First-principles data

r2SCAN+rVV10 predicts that HfTiAsSb (P3m1) (P3m1 order with 25% unlike pairs) (remark: doubtful: it includes the strain energy of another functional's geometry) has a configurational energy (P63mc ordering taken as zero) of -64.41 meV/atom.
r²SCAN predicts that SrCaNI (P-6m2) (ordered P3m1 structure with 100% unlike-atom pairs) has a configurational energy (P63mc ordering taken as zero) of 0.323 meV/atom.
PBEsol+D3 gives ordered GaTe0.5Se0.5 (P-6m2) (remark: doubtful: it includes the strain energy of another functional's geometry) a configurational energy (P63mc ordering taken as zero) of 4.498 meV/atom.
rev-vdW-DF2 predicts that ordered GaTe0.5S0.5 (P3m1) (ordered P3m1 structure with 17% unlike-atom pairs) has a configurational energy (P63mc ordering taken as zero) of 0.222 meV/atom.